DFT results

[PBEsol] hydroxylated (0001) surface of α-Al2O3 at a bridging OH coverage of 15.3 nm⁻², band of the O-H stretch of OH bonded to two Al (the higher in wavenumber of 2 such; 2 modes per cell) at the reacting site before the step O-H* + Hf(MeCp)2Me(OMe) → O-Hf(MeCp)2(OMe)* + CH4, cell area 1.4 nm²: mean length of the bonds involved in the stretch = 0.968 Å